the gas-phase reaction MoCp(CO)2(NO) → MoCp(CO)2 + NO was studied in optB88-vdW//PBE0-D3(BJ) (remark: not checked against measurements; a ground state's spin is unsure), where its reaction enthalpy at 298 K equals 382.5 kJ/mol.

the gas-phase reaction Al(C2H5)2(dmap) → Al(C2H5)(dmap) + C2H5 (dmap: 1-dimethylamino-2-propoxide) was studied in PBE0-D3(BJ) (remark: not checked against measurements), where its reaction enthalpy at 298 K equals 320.6 kJ/mol and its reaction entropy at 298 K and 1 bar equals 196 J/(mol K).

Within CCSD(T)//PBE0-D3(BJ), the gas-phase reaction B(OEt)3 → BH(OEt)2 + MeCHO (remark: not checked against measurements) is found to have a reaction enthalpy at 298 K of 187.1 kJ/mol.

Within CCSD(T)//PBE0-D3(BJ), the gas-phase reaction AsH2(OEt) → AsH + EtOH (remark: not checked against measurements) is found to have a reaction enthalpy at 298 K of 131.0 kJ/mol.

Within optB88-vdW//PBE0-D3(BJ), the gas-phase reaction SiF3N(CH3)2 → SiF3NCH3 + CH3 is found to have a reaction enthalpy at 298 K of 355.1 kJ/mol.

the gas-phase reaction WO2Cl → WO2 + Cl was studied in ωB97M-V//PBE0-D3(BJ) (remark: spin-contaminated), where its reaction enthalpy at 298 K equals 470.2 kJ/mol.

the gas-phase reaction Al(CH3CH(CH2)CH3)2Cp → Al(CH3CH(CH2)CH3)(CH3)Cp + CH3CHCH2 was studied in ωB97M(2)//PBE0-D3(BJ) (remark: not checked against measurements), where its reaction enthalpy at 298 K equals 83.4 kJ/mol.

Within CCSD(T)//PBE0-D3(BJ), the gas-phase reaction PH2(OMe) → PH3 + HCHO (remark: not checked against measurements) is found to have a reaction enthalpy at 298 K of 78.4 kJ/mol.

the gas-phase reaction SnI4 + HF → SnFI3 + HI was studied in ωB97M-V//PBE0-D3(BJ) (remark: not checked against measurements), where its reaction enthalpy at 298 K equals 50.2 kJ/mol, its Gibbs energy of reaction at 298 K and 1 bar equals 43 kJ/mol, its Gibbs energy of reaction at 500 K and 1 bar equals 37 kJ/mol and its Gibbs energy of reaction at 700 K and 1 bar equals 31 kJ/mol.

Within r2SCAN-D4//ωB97X-D3(BJ), the gas-phase reaction SiHCl3 + N2H4 → SiHCl2NHNH2 + HCl is found to have a reaction enthalpy at 298 K of 19.1 kJ/mol.

the gas-phase protolysis WCl5 + CH3OH → W(CH3O)Cl4 + HCl was studied in ωB97M-V//ωB97X-D3(BJ) (remark: this method missed its lab check on transition metals' reaction enthalpies; strong spin-orbit coupling is left out), where its reaction enthalpy at 298 K equals -49.3 kJ/mol, its Gibbs energy of reaction at 100 °C and 1 bar equals -47.3 kJ/mol, its Gibbs energy of reaction at 200 °C and 1 bar equals -46.6 kJ/mol, its Gibbs energy of reaction at 300 °C and 1 bar equals -46.0 kJ/mol and its Gibbs energy of reaction at 400 °C and 1 bar equals -45.5 kJ/mol.

Within r2SCAN-D4//PBE0-D3(BJ), the gas-phase reaction GaH2(OiPr) → GaH + iPrOH (remark: not checked against measurements) is found to have a reaction enthalpy at 298 K of 147.9 kJ/mol.